Calculated properties

| crystal | symmetry | case | theory | remark | result |
|---|---|---|---|---|---|
| AsGa₆N₅ | P31m | -1.2% isotropic strain within the (0001) plane | MACE-MPA-0+D3(BJ) (machine-learned potential) | - | strain energy Es 3.050 meV atom⁻¹; average of the two in-plane principal stresses (tension taken as positive) -3.214 GPa |
| ZrCd3 | I4/mmm | - | PET-OMAD-S (machine-learned potential) | without LO-TO splitting | top zone-centre optical mode 171 cm⁻¹ |
| SSeSnZn | - | two-dimensional (2D) nanosheet, -1% in-plane uniaxial strain perpendicular to the shortest lattice vector | DFT-HSE06 | doubtful | electron affinity (EA) 4.5 eV |
| SrMgTi2O6 | I4mm | - | DFT-r2SCAN | - | formation energy -3.2 eV atom⁻¹ |
| Mo₃NbS₈ | Imm2 | +0.5% isotropic strain within the (001) plane | PBE+D3(BJ) | - | computed band-gap energy 0.0 eV |
| Al4SbAs3 | P-43m | -0.75% biaxial strain in the (001) plane | GFN1-xTB (tight binding) | without LO-TO splitting | top zone-centre optical mode 365 cm⁻¹ |
| F₃In | P-3m1 | under 12 GPa pressure | DFT-PBEsol | without LO-TO splitting | top zone-centre optical mode 629 cm⁻¹ |
| Al₂GaInP₄ | R3m | uniaxial strain ε = +1.5% along [0001] | DFT (LDA) | - | orientationally averaged effective hole mass (harmonic average) 0.327 m_0 |